Simulation summary

BaSn2O3 (Imma), (001) surface, 10.3 Å film by HSE => computed band gap 1.73 eV
Ta5Nb6Pd (Immm), neutral Nb vacancy (next to 1 Pd and 7 Ta), 24-atom cell, from the pure elements by SG4 (remark: doubtful: it includes the strain energy of another functional's geometry) => formation energy 3.65 eV
trigonal ordered In0.5Ga0.5P0.375As0.625 (P3m1), Se at the P position (SeP) (next to 3 Ga and 1 In), 1 out of 9 by r²SCAN => substitution energy 0.16 eV
hexagonal Fr3As (francium arsenide) (P63/mmc), (0001) face, d_slab = 5.7 Å by r²SCAN => surface energy 0.15 J/m²